Simulation summary

1. V2W7 (P-3m1): r2SCAN Vzz(V) 0.14 ×10²¹ V/m², electric field gradient asymmetry η at the vanadium nucleus 0.00, unsigned quadrupole coupling constant (QCC) of V 0.174 MHz, V NQR frequency ν_NQR (highest line) 0.037 MHz
2. ordered Ba0.5Ca0.5Zn5 (Pmmm): r2SCAN shear modulus 30.8 GPa, modulus of elasticity in tension 79.4 GPa, Poisson's ratio (μ) 0.29, mass per unit volume 6.26 g/cc, bulk modulus under hydrostatic loading 62.1 GPa, AU 0.60
3. Zr2InS (R3m): r2SCAN nearest-neighbour Zr–S distance 2.52 angstrom, nearest-neighbour Zr–In distance 3.10 angstrom
4. CaAu2In (Fm-3m): r2SCAN E_f -0.64 eV atom⁻¹